DFT results

crystal & symmetry & case & theory & remark & result \\
\hline
MoS4Zr & #187 & - & LDA (VWN) & doubtful & density of states within about 0.2 eV of the Fermi level 0.190 states/eV per atom \\
BN & #194 & NiAs-type before relaxation & DFT-LDA & doubtful: it includes the strain energy of another functional's geometry & energy relative to the wurtzite structure 1724 meV/atom \\
F6HfZn & #225 & under biaxial strain of -3.6% in the (110) plane & HSE06 hybrid DFT & - & computed band gap 8.46 eV \\
O2RhS2Sr2 & #44 & uniaxial [001] strain of -1.5% & DFT (PBE) & - & lattice constant a 4.033 Å; lattice constant b 4.566 Å; lattice constant c 14.11 Å; density 4.785 g/cm³; mean distance to the nearest neighbour 2.279 Å; shortest distance from S to its first shell of neighbours 2.356 Å \\
Zn4S3Te & Cm & at 2 GPa & DFT (PBE) & - & longest distance from S to its first shell of neighbours 2.409 Å; change in volume -3.075 % \\
Al2InN6Sc2Y & #5 & - & GW (G0W0 from PBE) & - & computed smallest direct gap 3.199 eV \\
ordered Ta0.5Nb0.5C & #166 & - & DFT (PBEsol) & - & density of states within about 0.2 eV of the Fermi level 0.341 states/eV per atom; mean Fermi velocity 7.476 10⁵ m/s; Drude plasma energy (mean over directions) 7.297 eV; Drude plasma energy (in the basal plane) 7.486 eV; Drude plasma energy (along c) 6.902 eV; resistivity times mean free path, ρλ (mean over directions) 7.749 10⁻¹⁶ Ω m² \\
PtRh4Al5 & P4/m & - & r2SCAN meta-GGA & - & density of states within about 0.2 eV of the Fermi level 0.258 states/eV per atom \\
Mg3Zn5S7Se & P3m1 & +1% biaxial strain in the (11-20) plane & HSE06@PBE & - & computed smallest direct gap 2.703 eV \\
2H delafossite CuInO2 & - & under biaxial strain of -2.4% in the (0001) plane & PBE0 & - & computed band gap 2.50 eV \\
AgGeKS3 & #4 & - & DFT (PBEsol) & doubtful: it includes the strain energy of another functional's geometry & energy of formation -0.57 eV per atom \\
Al2InGaSe6 & R3 & - & r2SCAN+rVV10 & - & hole mass (harmonic mean over directions) 0.525 m_e \\